Task: estimate the r²SCAN+rVV10 result for layered hexagonal (held flat) AlN with Lu on 41.7% of the cation sites (stress-free, one quasi-random Al28Lu20N48 cell).
Answer: mean Bader net atomic charge on aluminum 2.49 e, mean Bader net atomic charge on lutetium 1.93 e and mean Bader net atomic charge on nitrogen -2.26 e

Q: What does transition-state theory on rev-vdW-DF2//r²SCAN+rVV10 give for the reaction Mo(MeCp)(CO)2(NO) → Mo(MeCp)(CO)(NO)* + CO (Mo(MeCp)(CO)2(NO) = dicarbonyl(methylcyclopentadienyl)(nitrosyl)molybdenum) at a full inhibitor layer of aniline (bound by aniline + OH* → C6H6N* + H2O; 4.5 per nm²) on amorphous Al2O3 with 7.2 OH/nm² (lateral cell area 1.11 nm², under 10 Pa of gas) (remark: not checked against measurements; a structure isn't fully relaxed; a surface atom is drawn up, over an unknown barrier; from a constrained structure, not a true saddle; one patch of a glass that a learned potential made; the final products' energy is unknown; the slab has a lower form; with estimated vibrations)?
A: The log10 of the site-normalised net rate (s⁻¹) at 150 °C, parallel reactions not considered is -73.9, the log10 of the site-normalised net rate (s⁻¹) at 250 °C, parallel reactions not considered is -60.3 and the log10 of the site-normalised net rate (s⁻¹) at 350 °C, parallel reactions not considered is -51.0.

Q: What does hybrid DFT (HSE06) give for intact Hf–O bond near the amorphous HfO2/amorphous SiO2 interface (2.1 Å into the amorphous HfO2 from interface 1, total charge 0, reaction: among the atoms of Hf-O + H2O, a step that breaks Hf-O, Hf-O, Hf-O and O-H and forms Hf-O, Hf-O, Hf-O, Hf-O, Hf-O and O-H) (remark: one path at one site in one model; a more direct path may be much lower; not checked against measurements)?
A: The forward activation energy is 2.34 eV and the reverse energy barrier is 0.83 eV.

Q: What does DFT (r2SCAN) give for wz-GaN with a cation-site Er concentration of 8.33% (fully relaxed, one Ga44Er4N48 SQS, uniform switching through the layered hexagonal (P6_3/mmc) structure) (remark: not checked against measurements)?
A: The polarization switching barrier is 423.7 meV per formula unit, the end-point energy difference of the switching path (final minus initial) at fixed dopant arrangement is 0.2 meV per formula unit and the spontaneous polarization P_s (half the switched charge along c) is 127.3 μC/cm2.

Task: estimate the RPBE result for a 4-atom Pd cluster on Mo(110) (lowest form found, unreacted with the surface) (remark: the same calculation in r2SCAN+rVV10 missed its lab check).
Answer: energy gain per atom on clustering of isolated adatoms (positive if clustering is favorable) 0.05 eV, energy to remove one atom from the cluster as an isolated adatom 0.09 eV, binding energy per atom relative to free atoms (positive = bound) 3.82 eV and dissociation energy into adsorbed 2-atom and 2-atom clusters 0.14 eV

Q: What does r²SCAN+rVV10 give for one He atom on free-standing monolayer 1H-MoS2 with two neighbouring S vacancies in the upper face (transition-state structure for through-plane transport)?
A: The theoretical band gap at Γ for a periodic sheet of 79 atoms is 0.77 eV.

Q: What does HSE06 ΔSCF on r²SCAN geometries give for an In atom (with a share of the trapped electrons; neighbours O at 2.13, 2.22 and 2.32 Å; nearest metal Zn at 2.65 Å; 1.7 Å from the defect) at an O vacancy (charge 0; the missing O was bonded to 1 In and 2 Zn; nearest metals In at 1.7 Å, Zn at 1.7 Å, Zn at 2.9 Å, Ga at 3.1 Å and Ga at 3.3 Å) in amorphous InGaZnO4 of low density (5.24 g/cm³) (remark: not checked against measurements; a learned potential made the glass)?
A: The E_B(In 3d) − ⟨E_B(In 3d, defect-free film)⟩ is -0.27 eV.

Q: What does HSE06 ΔSCF on r²SCAN+rVV10 geometries give for a C atom (bonded to 3 H and N; C-N 1.45 Å; one of 7 alike) of intact adsorbed Zr(NMe2)4 on amorphous Si3N4 (NH2: 4.3 nm⁻², NH: 4.3 nm⁻²) (adsorbed at a surface density of 0.86 × 10¹⁴ per cm²) (remark: its lab check passed, but had no case like this; one small patch, and a learned potential made the glass; the surface is metastable, as it has a lower form; partly dissociated, with a bond stretched by over 18%; a bond of the surface opens)?
A: The E_B(C 1s) (adsorbate-free surface E_vac = 0, calibrated to one experimental line) is 290.15 eV.

Q: What does r²SCAN+SOC give for antifluorite diiridium phosphide (r²SCAN geometry) (remark: the lattice has imaginary phonons at 295 K in one or more functionals)?
A: The ρ₀λ figure of merit in the constant-mean-free-path approximation is 9.41 ×10⁻¹⁶ Ω m².

Task: estimate the ωB97X-D3(BJ) result for the reactant complex of the gas-phase insertion Si(CH3)3(N(CH3)2) + SiCl2 → CH3N(CH3)Si(CH3)2SiCl2CH3 (calculated as a singlet).
Answer: molar entropy at 298 K and 1 bar referenced to the isolated reactants -202.7 J/(mol K), N–Si distance for the extra bond between the two reactants 2.05 Å, Mayer bond order (MBO) of the additional N–Si bond linking the reactants 0.58 and net charge of the first reactant fragment from Hirshfeld population analysis 0.31 e

Q: What does DD-r²SCAN give for a defect pair of the H interstitial and the O vacancy in ferroelectric orthorhombic hafnium(IV) oxide (most stable configuration of each charge state) (remark: not checked against measurements)?
A: The minimum principal component of the elastic dipole tensor, charge state -3, Fermi level at the valence band maximum (positive for expansion) is -0.6 eV, the P_2 (principal elastic dipole components ordered P_1 ≤ P_2 ≤ P_3, positive = expansive), q = -3, E_F = E_VBM is 12.3 eV and the largest principal value of the elastic dipole tensor in charge state -3 with the Fermi level at the VBM (positive for lattice expansion) is 21.5 eV.

Task: estimate the DD-PBE0 result for molecular O2 at an interstitial site in a-In-Ga-O (In:Ga atomic ratio 1:2) (at a site next to a void, relaxing in charge state 0 to triplet O2 with one O–In bond of 2.61 Å and the other O not bonded to any metal) (remark: a learned potential made the glass; not checked against measurements, and a related check on crystals missed; one site in one model).
Answer: E_c − ε(-2/0) 1.13 eV, E_c − ε(-1/0) 1.21 eV and E_c − ε(-2/-1) 1.05 eV